Computed values

Bi2 Ge2 Pd1 Pt7 in I4/mmm / r²SCAN / ε′(633 nm) -13 / ε2 at 633 nm 20
O10 P1 Sb5 in P2₁2₁2₁ / r²SCAN / effective electron mass in the b direction 1.3 m0 / me* along a 3.0 m0 / electron effective mass along c 22 m0
CaCuMg14O16 in P4/mmm / r²SCAN / distance to the convex hull 55 meV per atom / cohesive energy per atom 5.15 eV atom⁻¹ / density ρ 3.77 g/cm3
O8 Rh1 S2 Tl1 in C2/m / r²SCAN / formation energy from the elements -1.29 eV atom⁻¹
In2 Nb5 Ti4 in C2/m / r²SCAN / intraband plasma frequency 2.94 eV / root mean square (RMS) electron velocity on the Fermi surface 2.64 ×10⁵ m/s / product of resistivity and mean free path 16.3 ×10⁻¹⁶ Ω m² / smallest intraband plasma frequency 2.06 eV / max. plasma freq. 4.09 eV / best-axis ρλ 8.93 ×10⁻¹⁶ Ω m²
Ge2 Sr1 Zn3 in C2/m / r²SCAN / CIE L* 79 / CIE 1976 a* coordinate 0.00 / b* coordinate in CIELAB colour space -2 / C* (CIELAB color) 2
F6 O2 V3 in P1̄ / r2SCAN + SOC / magnetocrystalline anisotropy constant 0.065 MJ/m³ / magnetic anisotropy ΔE 0.017 meV per magnetic atom / magnetization due to electron spin 0.46 T
Au1 Cu3 Sr2 in Fmmm / r²SCAN / calculated electronic band gap 0.00 eV